Calculated properties

Ta₅W₄ (211) surface (I4/mmm) by r2SCAN → surface energy 3.3 J/m2
RuSi₂₄Ta₁₁ (131̄) surface (C2) by r2SCAN → surface energy 2.2 J/m2
BaGeO₆Te (101̄3) surface (P6̄c2) by r2SCAN+rVV10 → surface energy 1.1 J/m2
BiSe₂Tl (0001) surface (R3̄m) by r2SCAN+rVV10 → surface energy 0.3 J/m2
AsK₂ (101̄1) surface (R3̄m) by r2SCAN+rVV10 → surface energy 0.3 J/m2
Nb48NiSi15 (P1), (100) surface, no spin by r2SCAN → surface energy 2.5 J/m2
CaGaSm (101̄1) surface (P6₃/mmc) by r2SCAN → surface energy 1.1 J/m2
Ti5Te (C2/m), (001) surface by r2SCAN → surface energy 1.1 J/m2
Ruddlesden-Popper MoO₄Sr₂ (101) surface by r2SCAN → surface energy 1.2 J/m2
ordered In₀.₅Al₀.₅Sb (100) surface (P4̄m2) by r2SCAN+rVV10 → surface energy 0.7 J/m2
Ag2HgGeTe2S2 (Fmm2), (101) surface by r2SCAN+rVV10 → surface energy 0.4 J/m2
Bi₆O₁₂Te (112̄0) surface (R3̄) by r2SCAN → surface energy 0.3 J/m2
C₄Hf₄Zr (221̄) surface (P1̄) by r2SCAN → surface energy 2.0 J/m2
VWZr (211) surface (Imma) by r2SCAN → surface energy 2.6 J/m2
Y2AuS (Cmcm), (111) surface by r2SCAN → surface energy 0.9 J/m2
AsSe₄Te (111) surface (C2/m) by r2SCAN+rVV10 → surface energy 0.3 J/m2
cubic double perovskite Ba₂O₆ScTa (211) surface by r2SCAN → surface energy 1.5 J/m2
Zr4O5N2 (I4cm), (101) surface by r2SCAN → surface energy 1.6 J/m2
Ba₂O₄Ti (001) surface (I4/mmm) by r2SCAN → surface energy 0.4 J/m2
D022 VAl3 (I4/mmm), (110) surface by r2SCAN → surface energy 2.0 J/m2
BeCa₈O₁₆Zn₇ (101̄) surface (Cm) by r2SCAN → surface energy 1.0 J/m2
ErIrNi (103) surface (Imma), NSP calculation by r2SCAN → surface energy 2.0 J/m2
cubic CTi₂ (311) surface by r2SCAN → surface energy 2.6 J/m2
Mg4In2N (I41/amd), (102) surface by r2SCAN → surface energy 0.9 J/m2
Cd₂Ge₂K (103) surface (I4/mmm) by r2SCAN → surface energy 0.6 J/m2
As₃Cd₂SbSi₂ (401̄) surface (C2) by r2SCAN+rVV10 → surface energy 0.8 J/m2
LaNi2Si (Cmcm), (010) surface, no spin by r2SCAN → surface energy 1.4 J/m2
Ni₃P₄Pr₂ (103) surface (P4̄m2), NSP calculation by r2SCAN → surface energy 1.1 J/m2
half-Heusler BiLaPd (100) surface by r2SCAN (remark: may be polar) → surface energy 0.8 J/m2
pyrochlore Lu2Hf2O7 (Fd-3m), (111) surface by r2SCAN (remark: perhaps lowered by a distortion) → surface energy 1.5 J/m2
Te₃Ti (001) surface (P2₁/m) by r2SCAN+rVV10 → surface energy 0.2 J/m2
WIr2 (Cmcm), (010) surface by r2SCAN → surface energy 3.0 J/m2